Simulation summary

Pd at the Σ5 (001) twist grain boundary in bcc Mo, one solute atom per 0.99 nm²
functional: r²SCAN
remark: not checked against measurements
free-surface segregation energy from a substitutional site in bulk Mo (negative if bound) (solute left where the cleavage finds it): -2.10 eV

NH₃ on F/Rh(111) at an F precoverage of 11.9 atoms/nm², 1.01 nm² cell
functional: rev-vdW-DF2
shortest bond from adsorbate N to surface Rh: 2.08 Å
N-H bond length within the adsorbate: 1.03 Å

clean AlN(101̄0) surface, ordered monolayer of the phosphonic acid C11H25O4P (R-PO(OH)2 → RPO3H* + H*, R = 11-hydroxyundecyl, H* on a surface anion), 3.24 molecules per nm², 1 per cell
functional: r²SCAN+rVV10 on rev-vdW-DF2 geometries
remark: not checked against measurements; protons moved, so the layer isn't quite the equation's product
reaction energy per molecule (from the uncoated surface and the gas, negative if favourable): -7.75 eV

amorphous In-Ga-Zn oxide (In:Ga:Zn = 3:2:1), In atom (with a share of the trapped electrons; neighbours O at 2.12, 2.20, 2.21 and 2.34 Å; nearest metal Ga at 2.69 Å; 4.77 Å from the defect) at interstitial H (charge -1; as a hydroxyl; nearest metals Ga at 2.3 Å, In at 2.5 Å, Ga at 2.5 Å, In at 2.6 Å and In at 2.9 Å)
functional: r²SCAN
remark: such values missed their lab check, which had only other elements; a learned potential made the glass; metals trap two of the electrons, and in HSE06 such forms are almost never as stable as charge +1; includes a lasting rearrangement of the glass; the sign means little, as η is near 1
quadrupole coupling C_Q of ¹¹⁵In: 196 MHz
field-gradient asymmetry η: 0.86

an O vacancy near the interface of HfO2/SiO2 on Si(001) (model 2), 2.8 Å into the amorphous SiO2 from interface 3, the second interface of SiO2 with HfO2, at a site bonded to 2 Si
functional: HSE
remark: one site in one model
net spin moment (charge state +2): 0.00 μB
shortest distance across the vacancy, Si-Si (charge state +2): 4.66 Å

bare GaN(10-10), ordered monolayer of the phosphonic acid C12H27O3P (R-PO(OH)2 → RPO3H* + H*, R = dodecyl, H* on a surface anion), 3.04 molecules per nm², 1 per cell
functional: rev-vdW-DF2
remark: this kind of calculation missed its lab check; such tilts were far too large; protons moved, so the layer isn't quite the equation's product
tilt of the tails from the surface normal: 58 degrees

amorphous In-Zn oxide (In:Zn = 1:5), O atom (bonded to 4 Zn; 2.91 Å from the defect) at an O vacancy holding two H (charge +2; as one H on metal and a hydroxyl; the missing O was bonded to 2 In and 2 Zn; nearest metals Zn at 1.8 Å, In at 2.4 Å, In at 2.4 Å, Zn at 2.8 Å and Zn at 3.6 Å)
functional: r²SCAN
remark: not checked against measurements; a learned potential made the glass; without the cell's charged background, about 0.2 eV higher per unit of positive charge; with the core hole its sign may differ
initial-state O 1s binding-energy shift (relative to its element's mean in the defect-free film): 0.02 eV
initial-state O 1s binding-energy shift (relative to the same atom without the defect): 0.00 eV

acac ligand detachment from Ir(acac)3* to give Ir(acac)2* + acac* on Ir(111) with B preadsorbed at 23.0 × 10¹⁴ atoms/cm², 1.61 nm² cell, acac: acetylacetonate
functional: harmonic transition-state theory on RPBE//rev-vdW-DF2
remark: the layer has a lower arrangement that the search missed; the search may have missed a lower arrangement of the layer; the path may rise further; only an estimate, as no saddle converged; may be too fast, as any rise to the separated fragments isn't counted
log10 of the forward rate constant in s⁻¹ (200 °C): -16.0
log10 of the forward rate constant in s⁻¹ (300 °C): -11.1
log10 of the forward rate constant in s⁻¹ (400 °C): -7.6
log10 of the reaction probability per collision from the gas (300 °C): -29.7

Ru(101̄0) with a terrace Br coverage of 1.1 nm⁻², etch step *Ru + *Br → RuBr(g) (the Ru is an adatom, and takes Br from the terrace), 0.92 nm² cell
functional: rev-vdW-DF2//r²SCAN+rVV10
remark: not checked against measurements; its electronic state is in doubt; r2SCAN+rVV10's magnetism here may be an artefact; the open-shell product is less sure
desorption energy of the gaseous product: 6.78 eV

m-HfO₂, vacant Hf site complexed with W incorporated on the Hf sublattice, net spin 0 μB at charge -2 and 1 μB at charge -3
functional: DD-r²SCAN
transition level above valence band (-2/-3): 4.29 eV
transition level below conduction band (-2/-3): 2.29 eV

amorphous oxide of In and Ga in the atomic ratio 1:5, O atom (bonded to 1 In and 2 Ga; 3.49 Å from the defect) at an O vacancy holding one H (charge -1; as H on metal; the missing O was bonded to 1 In and 2 Ga; nearest metals Ga at 1.6 Å, In at 1.7 Å, Ga at 2.2 Å, Ga at 3.3 Å and In at 3.4 Å)
functional: r²SCAN
remark: not checked against measurements; a learned potential made the glass; metals trap two of the electrons, and in HSE06 such forms are almost never as stable as charge +1; includes a lasting rearrangement of the glass; without the cell's charged background, about 0.2 eV higher per unit of positive charge; with the core hole its sign may differ
initial-state O 1s binding-energy shift (relative to its element's mean in the defect-free film): -0.53 eV
initial-state O 1s binding-energy shift (relative to the same atom without the defect): -0.25 eV

V2AlC (P63/mmc), interstitial N, most stable site, N next to 3 Al and 2 V, N taken from NH3 with release of H2
functional: RPBE on rescaled r²SCAN geometries
remark: not checked against measurements
solution energy (without zero-point energy): 0.58 eV
solution energy (with zero-point energy from r2SCAN): 0.19 eV

amorphous InGaZnO4 of low density (4.75 g/cm³), O atom (bonded to 1 In, 1 Ga and 1 Zn; to 2 In, 1 Ga and 1 Zn without the defect; 3.94 Å from the defect) at an O vacancy (charge +2; the missing O was bonded to 3 In and 1 Ga; nearest metals In at 2.0 Å, In at 2.2 Å, Ga at 2.4 Å, In at 2.8 Å and Zn at 3.6 Å)
functional: HSE06 on r²SCAN geometries
remark: such values missed their lab check; a learned potential made the glass; includes a lasting rearrangement of the glass
quadrupole coupling C_Q of ¹⁷O: 4.64 MHz

N transfer from adsorbed HfNI₂ to the Hf/N-terminated HfN(100) surface to give HfI₂* and N*
functional: harmonic transition-state theory on optB88-vdW//rev-vdW-DF2
remark: the same calculation in rev-vdW-DF2 missed its lab check on barriers
log10 of the forward rate constant in s⁻¹ (200 °C): -20.0
log10 of the forward rate constant in s⁻¹ (300 °C): -14.3
log10 of the forward rate constant in s⁻¹ (400 °C): -10.3
log10 of the backward rate constant in s⁻¹ (300 °C, per site at unit coverages): 7.3

InN, Zr incorporated on the In sublattice, charge +1, no free-carrier scattering, averaged over directions
functional: PBEsol (partly with r²SCAN force constants) + T-matrix and Boltzmann transport
remark: the same calculation in r2SCAN missed its lab check on dopants that give free carriers; the defect's scattering is probably a little low; the host's gap nearly or wholly closes in this functional
lattice thermal conductivity at 300 K (1e17 defects/cm³): 112 W/(m K)
lattice thermal conductivity at 300 K (1e18 defects/cm³): 111 W/(m K)
lattice thermal conductivity at 300 K (1e19 defects/cm³): 105 W/(m K)
lattice thermal conductivity at 300 K (1e20 defects/cm³): 79.8 W/(m K)
lattice thermal conductivity at 300 K (1e21 defects/cm³): 39.1 W/(m K)

Au (Fm-3m), Mg on Au's site next to a vacancy of Au, in the lowest form on its migration path
functional: RPBE
remark: a rival form or path lies close; the same calculation in PBEsol missed its lab check
relaxation volume: -8.2 Å³